First-principles data

compound, symmetry, method, elastic constant C11 [GPa], elastic constant C12 [GPa], elastic constant C13 [GPa], elastic constant C22 [GPa], elastic constant C23 [GPa], elastic constant C33 [GPa]
Al4Rh2LaSr, #38, r2SCAN meta-GGA, 128, 72.5, 43.8, 153, 39.3, 79.9